Formula & Case & Theory & Remark & Shortest W-Si distance [Å] & Bader charge of the W solute [e] & Expansion normal to the boundary, relative to the clean one [Å] \\
\hline
W-for-Co substitution at the Σ3 (112)[1-10] STGB of fluorite-structured CoSi$_2$ & 2.89 solutes per nm² of boundary & r²SCAN & the solute changed the boundary's structure & 2.47 & 0.09 & 0.22 \\